First-principles data

Q: What does DFT (PBEsol) give for LiVF₃ (R3c, #161)?
A: The electron effective mass is 0.60 mₑ.

Task: estimate the DFT-LDA result for a free-standing 2D crystal of α-lead(II) oxide (P4/nmm, #129) (3 layers).
Answer: electron effective mass 0.39 mₑ

Task: estimate the PBE+D3(BJ) result for Bi₃SbSe₃Te₃ (Pm, #6).
Answer: electron effective mass 0.11 mₑ

Q: What does DFT (PBE) give for lithium trisulfide (Cmc2₁, #36)?
A: The electron effective mass is 0.61 mₑ.

Task: estimate the DFT (PBE) result for K₄BePAs (R3m, #160).
Answer: electron effective mass 0.28 mₑ

Task: estimate the MS2 result for HfSnSiGeO₈ (I4̄m2, #119).
Answer: electron effective mass 0.33 mₑ

Q: What does DFT (PBEsol) give for InAlO3 (Cm)?
A: The electron effective mass is 0.26 mₑ.

Task: estimate the PBE+D3(BJ) result for a free-standing 2D crystal of BiSbTe₃ (R3m, #160) (2 layers).
Answer: electron effective mass 0.09 mₑ